According to rev-vdW-DF2, dissociation of adsorbed RhH into adsorbed Rh and adsorbed H on Si-terminated RhSi(011) with the MnP structure (b < a < c setting) has a Rh-H bond length in the transition state (breaking bond) of 3.46 angstrom, a magnitude of the imaginary frequency at the transition state in the rigid-slab approximation of 445 cm^-1, a net Bader charge on the adsorbate in the activated complex of -1.11 e and a zero-point energy contribution to the forward activation barrier of -0.03 eV.

According to rev-vdW-DF2, the surface reaction RhH(ads) → Rh(ads) + H(ads) on Rh(111) has a Rh-H bond length in the transition state (breaking bond) of 2.30 angstrom, a magnitude of the imaginary frequency at the transition state in the rigid-slab approximation of 295 cm^-1, a net Bader charge on the adsorbate in the activated complex of -0.07 e and a zero-point energy contribution to the forward activation barrier of -0.04 eV.